Computed values

r2SCAN meta-GGA predicts that Pd$_{2}$Al in C2/m, monoclinic has a cell volume per atom of 14 Å^3/atom. PBEsol+D3(BJ) predicts that CaB2O4 in I4/m has a conduction-band effective mass of 1.37 m0. PET-OMat-S (machine-learned potential) predicts that ordered TiNi$_{2}$Al$_{0.5}$Ga$_{0.5}$ in P4/mmm, tetragonal (remark: without LO-TO splitting) has a highest optical phonon frequency at Γ of 325 1/cm. SevenNet-0 (machine-learned potential) gives SiGe$_{11}$ in C222, orthorhombic a lowest Γ-point phonon frequency excluding acoustic modes (imaginary reported as negative) of 57.27 1/cm. r2SCAN meta-GGA gives Li$_{9}$NTe$_{3}$ in Pm$\bar{3}$m, cubic a conduction-band effective mass of 0.32 m0. r2SCAN meta-GGA gives V4Mo3Os2 in P-3m1 (at 8 GPa) a calculated band gap of 0.0 eV. HISS predicts that SnO2 in C2/m has a calculated band gap of 4.5 eV. Experimentally, SnO2 (phase not stated) has a band gap of 3.5 eV (approximate value, undoped n-type). HSE06+D3(BJ) predicts that C$_{10}$H$_{18}$Br$_{2}$N$_{4}$Se$_{2}$Sn in P$\bar{1}$, triclinic (remark: doubtful) has a conduction-band effective mass of 2.30 m0. PET-OMat-S (machine-learned potential) gives Nb$_{3}$W$_{5}$ in Im$\bar{3}$m, cubic a longitudinal acoustic velocity (polycrystalline average) of 4.912 km/s, a polycrystalline shear wave velocity of 2.368 km/s and an elastic Debye temperature θ$_{D}$ of 309.1 K. HSE06 hybrid DFT predicts that Ba$_{3}$MnSb$_{2}$O$_{6}$ in P$\bar{3}$m1, trigonal (at 6 GPa) has a largest local magnetic moment (spin contribution) of 4.438 μ_B. r2SCAN meta-GGA gives ordered Mg$_{0.5}$Zn$_{0.5}$Al$_{2}$O$_{4}$ in Amm2, orthorhombic an enthalpy of formation of -3.0 eV/atom. r2SCAN meta-GGA predicts that La$_{2}$Rh$_{4}$FeSb$_{3}$ in P$\bar{4}$m2, tetragonal has a magnetic moment of 0.3 μ_B/atom.